Simulation summary

- H-terminated InN(000-1), reaction AlCH3(g) + H* → AlH(CH3)* (insertion in a surface bond) at a surface N atom, H on 3 of every 4 surface atoms, 1.30 nm² slab cell: r2SCAN+rVV10 Bader partial charge of the reacting nitrogen atom at the transition state -1.49 e, Bader partial charge of the reacting hydrogen atom at the transition state -0.32 e, Bader partial charge of the reacting aluminum atom at the transition state 2.32 e